Calculated properties

crystal  system  theory  remark  interstitial or interstitialcy P defect energy, with the most stable P state there as zero [eV]
P diffusion along the coincidence interface of Rh(111) with O-terminated α-quartz SiO2(0001)  matched at 13:4 surface cells, rotated by 13.9°, SiO2 strained by -1.5% and -1.5%  RPBE  the same calculation in r2SCAN missed its lab check; an idealized interface; metastable, as the host can rebuild around the defect  0.00